Simulation summary

Formula; Symmetry; Case; Theory; Remark; Result
Mg6Ga5N; #167; -; DFT-HSE06; -; density of states within about 0.4 eV of the Fermi level 0.237 states/eV per atom
NaCl-type InTe; -; -; DFT-PBEsol; -; density of states within about 0.4 eV of the Fermi level 0.431 states/eV per atom
SrMg5In2; Immm; Ge substituting for In, 1 in 6; optB86b-vdW; -; density of states within about 0.4 eV of the Fermi level 0.380 states/eV per atom
YB6; #221; Ta replacing Y, 1 in every 4 substituted; DFT-HSE06; -; density of states within about 0.4 eV of the Fermi level 0.136 states/eV per atom
Sr2PtPd3Al4; #115; -; DFT-PBEsol; -; density of states within about 0.4 eV of the Fermi level 0.499 states/eV per atom
CrTiHfN3; #156; -; DFT-PBEsol; not the ground state; "density of states within about 0.4 eV of the Fermi level 0.387 states/eV per atom; spin polarisation near the Fermi level -3.84 %; largest spin moment on one atom 1.792 μB"
BaPd3Ga4; P4/mmm; neutral Ga vacancy, 32-atom cell; DFT-r2SCAN; -; density of states within about 0.4 eV of the Fermi level 0.424 states/eV per atom
Nb6VAl; #200; Hf replacing vanadium, 1 in every 4 substituted; DFT-HSE06; -; density of states within about 0.4 eV of the Fermi level 0.778 states/eV per atom
Mn5Si3-type Zr5Si3; -; Bi replacing Zr (8-fold site), 1 in every 20 substituted; r2SCAN+SOC; -; density of states within about 0.4 eV of the Fermi level 0.530 states/eV per atom
Ru7Rh2Ni; #156; Co replacing Ru (site 5 of 7), doped with 3.57% cobalt; DFT-r2SCAN; -; density of states within about 0.4 eV of the Fermi level 1.027 states/eV per atom
Ti5Al2CN2; #166; Zr replacing Ti (next to 6 N), 1 in every 20 substituted; DFT-r2SCAN; -; density of states within about 0.4 eV of the Fermi level 0.428 states/eV per atom
ZrTi2TaGe2; #99; -; r2SCAN+rVV10; -; density of states within about 0.4 eV of the Fermi level 0.656 states/eV per atom